Simulation summary

crystal; space group; system; functional; remark; result
TiMoMn4; F-43m, #216; Ag_Ti defect, 1 in 4; DFT (PBEsol); -; DOS near EF (about ±0.4 eV) 1.320 states/eV per atom
Cu7Ge; Fm-3m; neutral Ge-on-Cu antisite (next to 12 Cu), 32-atom cell, Ge-rich; hybrid DFT (HSE06); doubtful: it includes the strain energy of another functional's geometry; formation energy E_f 0.28 eV
TiAu; -; film with its surfaces parallel to the (100) planes, about 14 Å thick, with Ag for the outermost Au; HSE12s; -; "DOS near EF (about ±0.2 eV) 0.563 states/eV per atom; spin polarisation of the electronic states near the Fermi level 18.42 %; largest single-site spin moment (m_max) 1.653 Bohr magnetons"
Sc2BiSbTe6; Pm, #6; -; HSEsol; doubtful; electron band mass 0.75 m₀